Lu2Co2Pb (Cmmm) by r2SCAN → nearest neighbours (Co–Co) 2.22 Å, nearest neighbours (Lu–Co) 2.85 Å, nearest neighbours (Co–Pb) 2.87 Å